When Sc6SiTe5 (space group C2/m) is calculated with r2SCAN, the density of states within about 0.4 eV of the Fermi energy is 0.518 states/eV per atom.